Computed values

Sr3BO3P in P63/mmc, No. 194 by r2SCAN → ρ 3.83 g/cm^3, cohesion energy 5.51 eV atom⁻¹
Ti15TcS32 in Cm by r2SCAN → ρ 3.24 g/cm^3, decomposition energy ΔEd (compound minus competing phases) 31 meV/atom, cohesion energy 4.98 eV atom⁻¹